Computed values

| crystal | space group | system | functional | remark | result | observed |
|---|---|---|---|---|---|---|
| gas-phase reaction SnMe → Sn + Me | - | - | ωB97M(2)//PBE0-D3(BJ) | spin-orbit coupling is treated only roughly | bond-breaking enthalpy at 298 K 210.3 kJ mol⁻¹ | - |
| amorphous SiO2 film surface with an areal OH density of 4.1/nm² | - | MoO2Cl2 adsorbed on a full inhibitor layer of bis(dimethylamino)dimethylsilane (bound by SiMe2(NMe2)2 + H* → SiC4H12N* + C2H7N; 2.1 per nm²), less one molecule per cell,, 1.45 nm² cell, gas at 10 Pa | transition-state theory on optB88-vdW//r²SCAN+rVV10 | not checked against measurements; a better pose may have been missed; one patch of a glass that a learned potential made; the reference layer relaxed to a lower form; the slab has a lower form; with estimated vibrations | log₁₀ of the equilibrium fractional surface coverage of the undissociated molecule at 400 °C, reactions excluded -8.5 | - |
| rhombohedral ZnInGaO4 (IGZO) | No. 160 | vacancy on Ga's site, ordered model, charge -3 | DFT-PBEsol | its small supercell probably lowers the symmetry; a lower structure may have been missed; this charge state may not be the stable one | d(vac–O) for the 3 O atoms closest to the vacancy 2.06 Å; d(vac–O) for the 4th nearest O atom 2.08 Å; d(vac–O) for the 5th nearest O atom 2.69 Å | - |
| antipolar Pbca Hf0.5Zr0.5O2 co-doped with 12.5% La on the cation sublattice and 6.25% F on the anion sublattice | - | stress-free, one quasi-random Hf14Zr14La4O60F4 cell | DFT-PBEsol | not checked against measurements | shortest axis of the pseudocubic unit cell 5.105 Å; median of the three pseudocubic lattice parameters 5.161 Å; max(a_pc, b_pc, c_pc) 5.290 Å | - |
| amorphous In-Ga-Zn-O (In:Ga:Zn = 3:1:1) | - | Zn atom (bonded to 4 O at 1.93 to 2.06 Å), defect-free, quenched sample 2 | LAK on r²SCAN geometries | such values missed their lab check; a learned potential made the glass | ⁶⁷Zn quadrupolar coupling constant C_Q 22.4 MHz | - |
| O vacancy with added Cl near the interface of orthorhombic Hf0.5Zr0.5O2(100) on amorphous SiO2 | - | 0.3 Å into the orthorhombic Hf0.5Zr0.5O2 from interface 1 | HISS | one site in one model; includes a wider rearrangement of the stack; not checked against measurements | passivation reaction energy (negative if exothermic) exchanging atoms with Cl2 molecules (Fermi level at mid-gap of orthorhombic Hf0.5Zr0.5O2) -0.78 eV; passivation reaction energy (negative if exothermic) from HCl, releasing 1/2 H2 (Fermi level at mid-gap of orthorhombic Hf0.5Zr0.5O2) 0.23 eV | - |
| near-interface oxygen vacancy in a-Al2O3/a-InGa3Zn2O8 | - | 1.3 Å into the amorphous Al2O3 from interface 2, total charge 0, reaction: the O vacancy + H2 → 2 H on its cations | r²SCAN + transition-state theory with a kT/h prefactor | one path at one site in one model; not checked against measurements | log10(k_rev/s⁻¹) with zero-point energy correction at 125 °C -6.4; log10(k_rev/s⁻¹) with zero-point energy correction at 400 °C 1.7 | - |
| hydroxyl-terminated α-Al2O3(0001) at a bridging OH coverage of 15.3 nm⁻² | - | C atom (bonded to 3 H and N; one of 8 alike) of intact adsorbed Zr(NMe2)4, coverage 0.73 per nm² | r²SCAN ΔSCF on r²SCAN+rVV10 geometries | its lab check passed, but had no case like this | C 1s binding energy (referenced to the vacuum level of the adsorbate-free surface, calibrated to one measured line) 289.68 eV | - |
| paired Sc_Al and O_N substituents at the 180° DW on (10-10) in wz-AlN | - | the zigzag inversion boundary IDB*, charge +1, defect at (0.333, 0.667, 0) and (0.333, 0.667, 0.5) of the non-polar parent's cell, one defect per 93 Å² of wall, wall moving held flat | PBEsol on r²SCAN+rVV10 geometries | not checked against measurements | domain-wall propagation barrier in the absence of the defect, at equal wall area 2.868 eV | - |
| amorphous TiO2 film surface with an areal OH density of 4.1/nm² | - | reaction OH* + aniline → NHPh* + H2O, 1.46 nm² cell, gas at 10 Pa | transition-state theory on ωB97M-V//r²SCAN+rVV10 | r2SCAN+rVV10 missed its lab check on sticking probabilities; one patch of a glass that a learned potential made | lg(r_net / s⁻¹) per site, competing pathways excluded, T = 150 °C -1.2; lg(r_net / s⁻¹) per site, competing pathways excluded, T = 250 °C -0.1; lg(r_net / s⁻¹) per site, competing pathways excluded, T = 350 °C -0.2; lg(r_net / s⁻¹) per site, competing pathways excluded, T = 450 °C -0.3 | - |
| Mo | Im-3m | (110) surface | r²SCAN+rVV10//rev-vdW-DF2 | not checked against measurements | surface energy 3.3 J m-2 | Mo (bcc, Im-3m): mean surface energy = 2.2 J/m² |
| pair of neutral I and W atoms in vacuum | - | lowest electronic state found, classical scattering by the repulsive part of the potential, by centre-of-mass energy | scalar-relativistic r²SCAN | not checked against measurements | transport cross section at 100 eV 5.87 Å²; transport cross section at 300 eV 3.77 Å²; transport cross section at 1000 eV 2.14 Å²; transport cross section at 3000 eV 1.20 Å² | - |
| amorphous SiO2 on an amorphous InGaZnO4 substrate (structural model 2) | - | O vacancy (charge +2; 4.4 Å into the amorphous SiO2 from the interface; nearest its centre are O at 1.7 Å, Si at 2.1 Å and O at 2.7 Å) in a stack | PBEsol on HSE06 geometries | atoms' shifts narrowly missed their lab check; one small model of the interface; not converged with the cell's size | O 1s ΔBE due to the defect (initial state, single atom, r = 3.6 Å from the defect centre) 0.40 eV; Si 2p ΔBE due to the defect (initial state, single atom, r = 3.8 Å from the defect centre) 0.80 eV; O 1s ΔBE due to the defect (initial state, single atom, r = 3.9 Å from the defect centre) 3.25 eV; O 1s ΔBE due to the defect (initial state, single atom, r = 4.0 Å from the defect centre) 1.42 eV; Si 2p ΔBE due to the defect (initial state, single atom, r = 4.0 Å from the defect centre) 1.55 eV | - |
| cyclo[CH(SiCl3)CHCHCHCH]* → C5H5* + SiCl3* on the Si-terminated (011) surface of MnP-type RhSi (b < a < c) | - | - | RPBE//rev-vdW-DF2 | not checked against measurements | Δ_rE for separately adsorbed species 0.12 eV | - |
| orthorhombic CuMg2 | No. 70 | (010) top surface, current along [100], single crystal with fully diffuse surfaces, with a the shortest axis and c the longest | r²SCAN + a Boltzmann size-effect model | not checked against measurements; its bulk resistivity comes from a calculation that missed its lab check | thin-film resistivity at 295 K and 5 nm thickness 13.0 μΩ-cm; thin-film resistivity at 295 K and 10 nm thickness 9.49 μΩ-cm; thin-film resistivity at 295 K and 20 nm thickness 7.47 μΩ-cm | - |
| cristobalite-like germanium(IV) selenide | No. 122 | W(Ge) defect | r²SCAN+rVV10 with HSE06 band edges | a further charge may be stable | minimum stable charge state -2 e | - |
| clean ruthenium (0001) surface | - | ordered monolayer of the phosphonic acid C10H6F17O3P (R-PO(OH)2 → RPO3* + H2, R = 1H,1H,2H,2H-perfluorodecyl), 3.17 molecules per nm², 2 per cell | r²SCAN+rVV10 on rev-vdW-DF2 geometries | not checked against measurements | reaction energy per molecule relative to the uncoated surface and gas-phase molecules (negative = favorable) -2.96 eV; φ (uncoated substrate) 5.18 eV | - |
| added boron atom in amorphous Ta2N | - | mean over cells | DFT-r2SCAN | not checked against measurements; an unconverged hop may be higher; a learned potential made the glass | zero-point correction to the activation energy of diffusion -0.02 eV | - |
| hydroxylated monoclinic ZrO2(-111), with 4.5 bridging OH per nm² | - | reaction O-H* + MoCp2H2 → O-MoH(C5H5)2* + H2 (MoCp2H2 = bis(cyclopentadienyl)dihydridomolybdenum), 1.33 nm² cell, gas at 10 Pa | transition-state theory on ωB97M-V//r²SCAN+rVV10 | r2SCAN+rVV10 missed its lab check on sticking probabilities; includes a rearrangement of the surface; with estimated vibrations | lg(r_net / s⁻¹) per site, competing pathways excluded, T = 150 °C -14.7; lg(r_net / s⁻¹) per site, competing pathways excluded, T = 250 °C -12.0; lg(r_net / s⁻¹) per site, competing pathways excluded, T = 350 °C -10.2; lg(r_net / s⁻¹) per site, competing pathways excluded, T = 450 °C -8.8 | - |
| O vacancy near the interface of HfO2 on SiO2 on Si(110) | - | 0.5 Å into the amorphous SiO2 from interface 1, the upper (110) face of Si against SiO2, total charge 0, reaction: Si-Si + H2 → Si-H + H-Si | HISS | one path at one site in one model; not checked against measurements | initial-state energy relative to the isolated neutral site and gas-phase H2 0.78 eV; transition-state energy relative to the isolated neutral site and gas-phase H2 2.20 eV; ΔE_FS vs. neutral site + H2(g) 0.02 eV | - |
| Al–Si co-doped polar o-phase HfO2 (Pca2_1) with Al on 6.25% and Si on 3.12% of cation sites, compensated by vacancies on 1.56% of O sites | - | stress-free, one quasi-random Hf29Al2SiO63 cell, uniform polarization reversal with the polar and spacer layers swapping roles | HSE06 on r²SCAN+rVV10 geometries | the band's highest image may be no saddle | theoretical bandgap energy (at the transition state) 5.5 eV | - |
| pair of neutral Se and Sr atoms in vacuum | - | lowest electronic state found, the interaction energy over the bare nuclei's repulsion | scalar-relativistic r²SCAN | not checked against measurements | interatomic screening function at 2.2 Å separation -0.000287; interatomic screening function at 2.4 Å separation -0.000445 | - |
| gaseous AlMeCl2 | - | - | PBE0-D3(BJ) | - | r(Al-C) between the central atom and the ligand 1.927 Å; r(Al-Cl) between the central atom and the ligand 2.090 Å; IAO net atomic charge on the central aluminum atom 1.09 e; Bader charge of the central Al atom 2.35 e | - |
| Si(110) surface with all other sites capped by H | - | band of the symmetric Si-H stretch of SiH3 bonded to Si (one mode per cell) at the reacting site before the step SiH3* → SiH* + H2(g) (at two bonded surface atoms (Si-SiH3 and Si-H)), 1.3 nm² cell | DFT-PBEsol | - | band position (harmonic approximation) 2123 cm^-1 | - |